Computed values

Calculations on Ta3MnRu2 (space group Cmmm) with r²SCAN yield a mean Bader charge (Ta) of 1.01 e, a mean Bader charge (Mn) of -0.50 e and a mean Bader charge (Ru) of -1.27 e. Calculations on orthorhombic Ba1 Ga5 Pd1 Pt1 (space group Imm2) with r²SCAN yield a density of 8.25 g/cm³. Calculations on rhombohedral Dy1 O6 Pm3 (space group R-3) with r²SCAN yield an electron mass (in the ab plane) of 0.50 m_e and an electron mass (along c) of 0.43 m_e. Calculations on tetragonal As1 B1 Pt6 Sr2 (space group I4mm) with r²SCAN yield a states at Fermi level with spin-orbit coupling of 0.17 per eV per atom. Calculations on rhombohedral As1 Sb1 Se1 Sn1 (space group R3m) with r²SCAN+rVV10 shifted to the HSE06 gap yield a refractive index at long wavelengths of 2.90, an electronic permittivity of 8.39, a refractive index at 589 nm of 3.45, a birefringence at long wavelengths of 0.489, a birefringence at 589 nm of 0.682 and an onset of direct absorption at 1 per μm of 2.01 eV. With r²SCAN, we obtain for NiCu2Al3 (space group Cmmm) a colour CIELAB (L*) of 83, a colour CIELAB (a*) of 0.00, a colour CIELAB (b*) of 0.00 and a colour CIELAB (C*) of 0.00. With r²SCAN+U, we obtain for K2PaPuO6 (space group P4/mmm) a sizes of spin moments (with spin-orbit coupling, Pu) of 2.59 μB. Calculations on orthorhombic Ag1 Au3 Mg2 Y3 (space group Amm2) with r²SCAN (remark: metallic, and in good metals electrons carry most of the heat) yield a bulk over shear modulus of 3.24, a longitudinal sound speed of 3.72 km/s, a transverse sound speed of 1.74 km/s, a mean sound speed of 1.96 km/s, a Debye temperature of 208 K and a minimum lattice thermal conductivity of 0.51 W/(m K). Calculations on trigonal Ag2 La2 Si1 Sn1 (space group P3m1) with r²SCAN yield a field gradient Vzz (Sn) of 0.67 ×10²¹ V/m², a field gradient's asymmetry (Sn) of 0.00, a field gradient Vzz (Si) of -0.76 ×10²¹ V/m² and a field gradient's asymmetry (Si) of 0.00. With r²SCAN, we obtain for tetragonal Ag3 Ca2 Ga1 Ge4 (space group P-4m2) a mean interband ε2 from 800 to 2500 nm of 22. Calculations on tetragonal Ga4 Ge3 Pd1 Sr2 (space group P-4m2) with r²SCAN yield a unscreened plasma energy of free electrons of 3.80 eV, a least unscreened plasma energy over polarisations of 1.49 eV, a lowest plasmon of 13.22 eV, a plasmonic quality −ε1/ε2 at 633 nm of 0.08, a sunlight absorbed by an opaque piece of 39 % and a daylight through a 10 nm film of 21 %. Calculations on monoclinic Au1 Cu1 Se2 Te2 (space group P2/c) with r²SCAN yield a plasma frequency of 0.42 eV, a rms Fermi velocity of 2.49 ×10⁵ m/s, a resistivity times mean free path of 741 ×10⁻¹⁶ Ω m², a lowest plasma frequency of 0.29 eV, a highest plasma frequency of 0.51 eV and a resistivity times mean free path along best axis of 534 ×10⁻¹⁶ Ω m². With r²SCAN+rVV10, we obtain for monoclinic As2 I3 P1 Pb6 (space group C2/m) a states at the Fermi level of 0.027 per eV per atom. With r²SCAN, we obtain for orthorhombic F5 Rb1 S1 (space group Pnma) a formation energy of -2.13 eV/atom. With r²SCAN+U, we obtain for monoclinic Li2 O13 V6 (space group C2/m) a magnetic moment of 0.29 μB/atom. With r²SCAN+rVV10, we obtain for orthorhombic Al5 Sb3 Se3 (space group Pmm2) a bulk over shear modulus of 1.85, a longitudinal sound speed of 4.18 km/s, a transverse sound speed of 2.34 km/s, a mean sound speed of 2.61 km/s, a Debye temperature of 256 K and a minimum lattice thermal conductivity of 0.54 W/(m K). With r²SCAN, we obtain for Cr2GeC (space group R-3m) a colour CIELAB (L*) of 78, a colour CIELAB (a*) of 3, a colour CIELAB (b*) of 3 and a colour CIELAB (C*) of 4. Calculations on Ca2Pt2Si3 (space group Cmcm) with r²SCAN yield a resistivity times mean free path along worst axis of 39.8 ×10⁻¹⁶ Ω m². With r²SCAN, we obtain for orthorhombic Be1 Ge2 Na2 O6 (space group Fdd2) an electrons per atom (filled shells, Ge 4s) of 0.5, a band centre from the valence band top (filled shells, Ge 4s) of -6.98 eV, an electrons per atom (filled shells, Ge 4p) of 1.0, a band centre from the valence band top (filled shells, Ge 4p) of -3.77 eV, an electrons per atom (filled shells, O 2p) of 5.1 and a band centre from the valence band top (filled shells, O 2p) of -1.98 eV. Calculations on Ti3Rh (space group Immm) with r²SCAN yield a states at the Fermi level per eV per atom of its element (Ti 3d) of 0.85 and a states at the Fermi level per eV per atom of its element (Rh 4d) of 0.27. With r²SCAN, we obtain for ScCuSi (space group P21/m) an electrons per atom (filled shells, Sc 3d) of 2.0, a band centre from the Fermi level (filled shells, Sc 3d) of -2.42 eV, an electrons per atom (filled shells, Cu 3d) of 9.7, a band centre from the Fermi level (filled shells, Cu 3d) of -3.88 eV, an electrons per atom (filled shells, Si 3p) of 3.5 and a band centre from the Fermi level (filled shells, Si 3p) of -3.20 eV. With r²SCAN, we obtain for AgPt2Se4 (space group Fd-3m) an elastic constant (C11) of 91.9 GPa, an elastic constant (C12) of 76.7 GPa and an elastic constant (C44) of 25.4 GPa. With r²SCAN, we obtain for tetragonal Au2 La1 Pd4 (space group I4/mmm) a resistivity times mean free path along worst axis of 20.4 ×10⁻¹⁶ Ω m². Calculations on TiMn4Sn (space group F-43m) with r²SCAN yield a theoretical band gap of 0.00 eV. Calculations on Sc4IrGa3 (space group Pmm2) with r²SCAN yield a theoretical band gap of 0.00 eV. With r²SCAN, we obtain for orthorhombic Co5 La1 P2 (space group Immm) a magnetic moment of 0.30 μB/atom. Calculations on V2Fe3Ge (space group P63/mmc) with r²SCAN yield a volume of 12.9 Å³/atom. With r²SCAN+rVV10, we obtain for monoclinic Ag1 Cl4 Cs1 Zn1 (space group P2_1/m) a field gradient Vzz (Zn) of 2.14 ×10²¹ V/m², a field gradient's asymmetry (Zn) of 0.91, a quadrupole coupling size (Zn) of 6.31 MHz and a highest NQR line (Zn) of 1.69 MHz. Calculations on monoclinic C12H8Eu2N4O14 (space group C2/c) with r²SCAN+rVV10 yield an electron mass within layers of 22 m_e, an electron density of states mass of 9.1 m_e, an effective density of conduction states at 300 K of 6.9e+20 per cm³, a distance to the next conduction band of its spin of 0.00 eV, a distance to the conduction bottom of the other spin of 3.10 eV and a hole mass of 4.8 m_e. Calculations on Bi2Pt2O7 (space group Fd-3m) with r²SCAN shifted to the HSE06 gap yield a refractive index at long wavelengths of 2.72, an electronic permittivity of 7.38, a refractive index at 589 nm of 2.93, an onset of direct absorption at 1 per μm of 2.48 eV, a theoretical onset above band gap of 0.39 eV and an onset of direct absorption at 10 per μm of 2.94 eV. With r²SCAN, we obtain for hexagonal Co1 Rh3 (space group P6_3/mmc) a field gradient Vzz (Co) of -0.26 ×10²¹ V/m², a field gradient's asymmetry (Co) of 0.00, a quadrupole coupling size (Co) of 2.68 MHz, a highest NQR line (Co) of 0.574 MHz, a field gradient Vzz (Rh) of -0.85 ×10²¹ V/m² and a field gradient's asymmetry (Rh) of 0.04. Calculations on monoclinic Mg8 Pd2 Si1 (space group C2/m) with r²SCAN yield a unscreened plasma energy of free electrons of 5.14 eV, a least unscreened plasma energy over polarisations of 4.53 eV, a lowest plasmon of 12.33 eV, a plasmonic quality −ε1/ε2 at 633 nm of 0.55, a sunlight absorbed by an opaque piece of 29 % and a daylight through a 10 nm film of 20 %.